Computed values

Calculations on the 12 Ga atoms in amorphous In-Ga-Zn oxide (In:Ga:Zn = 3:1:2) (defect-free, quenched sample 6) with r2SCAN (remark: not checked against measurements; a learned potential made the glass) yield a mean initial-state Ga 1s BE shift of the 8 atoms with 4 O nearest neighbors (vs. the overall Ga mean) of 0.07 eV and a mean initial-state Ga 1s BE shift of the 4 atoms with 5 O nearest neighbors (vs. the overall Ga mean) of -0.15 eV.

With r2SCAN, we obtain for the 14 Ga atoms in amorphous In-Ga-Zn oxide (In:Ga:Zn = 2:1:2) (defect-free, quenched sample 1) (remark: not checked against measurements; a learned potential made the glass) a mean initial-state Ga 1s BE shift of the 9 atoms with 4 O nearest neighbors (vs. the overall Ga mean) of 0.04 eV and a mean initial-state Ga 1s BE shift of the 5 atoms with 5 O nearest neighbors (vs. the overall Ga mean) of -0.08 eV.

With r2SCAN, we obtain for the 60 Ga atoms in amorphous In-Ga mixed oxide with a molar In-to-Ga ratio of 1:5 (defect-free, quenched sample 1) (remark: not checked against measurements; a learned potential made the glass) a mean initial-state Ga 1s BE shift of the 31 atoms with 4 O nearest neighbors (vs. the overall Ga mean) of 0.05 eV, a mean initial-state Ga 1s BE shift of the 25 atoms with 5 O nearest neighbors (vs. the overall Ga mean) of 0.00 eV and a mean initial-state Ga 1s BE shift of the 4 atoms with 6 O nearest neighbors (vs. the overall Ga mean) of -0.40 eV.

Calculations on the 24 Ga atoms in amorphous InGaZnO4 of low density (5.53 g/cm³) (defect-free, quenched sample 2) with r2SCAN (remark: not checked against measurements; a learned potential made the glass) yield a mean initial-state Ga 1s BE shift of the 18 atoms with 4 O nearest neighbors (vs. the overall Ga mean) of 0.07 eV and a mean initial-state Ga 1s BE shift of the 6 atoms with 5 O nearest neighbors (vs. the overall Ga mean) of -0.21 eV.

With r2SCAN, we obtain for the 21 Ga atoms in a-InGaZnO (In:Ga:Zn = 1:3:6) (defect-free, quenched sample 4) (remark: not checked against measurements; a learned potential made the glass) a mean initial-state Ga 1s BE shift of the 16 atoms with 4 O nearest neighbors (vs. the overall Ga mean) of 0.05 eV and a mean initial-state Ga 1s BE shift of the 5 atoms with 5 O nearest neighbors (vs. the overall Ga mean) of -0.17 eV.

With r2SCAN, we obtain for the 18 Ga atoms in amorphous In-Ga-Zn oxide (In:Ga:Zn = 2:1:1) (defect-free, quenched sample 6) (remark: not checked against measurements; a learned potential made the glass) a mean initial-state Ga 1s BE shift of the 13 atoms with 4 O nearest neighbors (vs. the overall Ga mean) of 0.01 eV and a mean initial-state Ga 1s BE shift of the 5 atoms with 5 O nearest neighbors (vs. the overall Ga mean) of -0.02 eV.

With r2SCAN, we obtain for the 18 Ga atoms in a-InGaZnO (In:Ga:Zn = 1:1:2) (defect-free, quenched sample 1) (remark: not checked against measurements; a learned potential made the glass) a mean initial-state Ga 1s BE shift of the 15 atoms with 4 O nearest neighbors (vs. the overall Ga mean) of -0.03 eV and a mean initial-state Ga 1s BE shift of the 3 atoms with 5 O nearest neighbors (vs. the overall Ga mean) of 0.15 eV.